F6FeIn (R-3) by r2SCAN+U => net magnetic moment μ 0.00 μ_B/atom
CoGaIO6 (P-31c) by r2SCAN meta-GGA => net magnetic moment μ 0.00 μ_B/atom